First-principles data

We ran r2SCAN on As2 Cu1 Er1 (P4/nmm) and found that its imaginary dielectric function ε2 (interband only) at 0.5 eV is 24, its imaginary dielectric function ε2 (interband only) at 0.75 eV is 20, its imaginary dielectric function ε2 (interband only) at 1 eV is 12, its imaginary dielectric function ε2 (interband only) at 1.25 eV is 11, its imaginary dielectric function ε2 (interband only) at 1.5 eV is 11 and its imaginary dielectric function ε2 (interband only) at 2 eV is 12.
When Y2PdZn2 (C2/m) is calculated with r2SCAN, the imaginary dielectric function ε2 (interband only) at 0.5 eV is 94, the imaginary dielectric function ε2 (interband only) at 0.75 eV is 64, the imaginary dielectric function ε2 (interband only) at 1 eV is 44, the imaginary dielectric function ε2 (interband only) at 1.25 eV is 35, the imaginary dielectric function ε2 (interband only) at 1.5 eV is 23 and the imaginary dielectric function ε2 (interband only) at 2 eV is 12.
When Lu2Ta2O7 (Fd-3m) is calculated with r2SCAN, the imaginary dielectric function ε2 (interband only) at 0.5 eV is 8.4, the imaginary dielectric function ε2 (interband only) at 0.75 eV is 10, the imaginary dielectric function ε2 (interband only) at 1 eV is 9.5, the imaginary dielectric function ε2 (interband only) at 1.25 eV is 12, the imaginary dielectric function ε2 (interband only) at 1.5 eV is 8.3 and the imaginary dielectric function ε2 (interband only) at 2 eV is 3.2.
We ran r2SCAN on Bi2 Mg6 Rh1 (P-62m) and found that its imaginary dielectric function ε2 (interband only) at 0.5 eV is 41, its imaginary dielectric function ε2 (interband only) at 0.75 eV is 30, its imaginary dielectric function ε2 (interband only) at 1 eV is 16, its imaginary dielectric function ε2 (interband only) at 1.25 eV is 15, its imaginary dielectric function ε2 (interband only) at 1.5 eV is 17 and its imaginary dielectric function ε2 (interband only) at 2 eV is 17.
We ran r2SCAN on Rh2 Sr5 Zn5 (C2/m) and found that its imaginary dielectric function ε2 (interband only) at 0.5 eV is 65, its imaginary dielectric function ε2 (interband only) at 0.75 eV is 43, its imaginary dielectric function ε2 (interband only) at 1 eV is 29, its imaginary dielectric function ε2 (interband only) at 1.25 eV is 21, its imaginary dielectric function ε2 (interband only) at 1.5 eV is 16 and its imaginary dielectric function ε2 (interband only) at 2 eV is 12.
When Hf2OsH2 (I4/mmm) is calculated with r2SCAN, the imaginary dielectric function ε2 (interband only) at 0.5 eV is 39, the imaginary dielectric function ε2 (interband only) at 0.75 eV is 27, the imaginary dielectric function ε2 (interband only) at 1 eV is 17, the imaginary dielectric function ε2 (interband only) at 1.25 eV is 8.9, the imaginary dielectric function ε2 (interband only) at 1.5 eV is 9.0 and the imaginary dielectric function ε2 (interband only) at 2 eV is 13.
We ran r2SCAN on Os1 Tm3 (Pnma) and found that its imaginary dielectric function ε2 (interband only) at 3 eV is 16 and its imaginary dielectric function ε2 (interband only) at 5 eV is 6.5.
We ran r2SCAN on Hf3 Mg1 N4 (Pm-3m) and found that its imaginary dielectric function ε2 (interband only) at 3 eV is 0.46 and its imaginary dielectric function ε2 (interband only) at 5 eV is 5.1.
We ran r2SCAN on Au3 La1 Si1 (I4mm) and found that its imaginary dielectric function ε2 (interband only) at 0.5 eV is 23, its imaginary dielectric function ε2 (interband only) at 0.75 eV is 24, its imaginary dielectric function ε2 (interband only) at 1 eV is 32, its imaginary dielectric function ε2 (interband only) at 1.25 eV is 36, its imaginary dielectric function ε2 (interband only) at 1.5 eV is 39 and its imaginary dielectric function ε2 (interband only) at 2 eV is 12.
When Al2 Ge1 Si3 W3 (C2) is calculated with r2SCAN, the imaginary dielectric function ε2 (interband only) at 0.5 eV is 31, the imaginary dielectric function ε2 (interband only) at 0.75 eV is 14, the imaginary dielectric function ε2 (interband only) at 1 eV is 7.9, the imaginary dielectric function ε2 (interband only) at 1.25 eV is 5.0, the imaginary dielectric function ε2 (interband only) at 1.5 eV is 6.0 and the imaginary dielectric function ε2 (interband only) at 2 eV is 15.
We ran r2SCAN on Mo7 Ti1 (P4/mmm) and found that its imaginary dielectric function ε2 (interband only) at 0.5 eV is 71, its imaginary dielectric function ε2 (interband only) at 0.75 eV is 38, its imaginary dielectric function ε2 (interband only) at 1 eV is 37, its imaginary dielectric function ε2 (interband only) at 1.25 eV is 36, its imaginary dielectric function ε2 (interband only) at 1.5 eV is 36 and its imaginary dielectric function ε2 (interband only) at 2 eV is 29.
We ran r2SCAN on As4 Li5 Si2 (C2/m) and found that its imaginary dielectric function ε2 (interband only) at 0.5 eV is 0.50, its imaginary dielectric function ε2 (interband only) at 0.75 eV is 0.47, its imaginary dielectric function ε2 (interband only) at 1 eV is 0.78, its imaginary dielectric function ε2 (interband only) at 1.25 eV is 0.64, its imaginary dielectric function ε2 (interband only) at 1.5 eV is 0.44 and its imaginary dielectric function ε2 (interband only) at 2 eV is 0.45.